{"compound": "CrGe2La6Se14", "space_group": "P1", "method": "r2SCAN+rVV10", "bulk modulus B0 [GPa]": 57}
{"compound": "Ga2YZn3", "space_group": "Immm", "method": "r²SCAN", "σ_abs/V for a small spherical nanoparticle in water at λ = 400–700 nm [μm²/μm³]": 9.3, "σ_abs/V for a small spherical nanoparticle in water at λ = 700–1350 nm [μm²/μm³]": 3.1}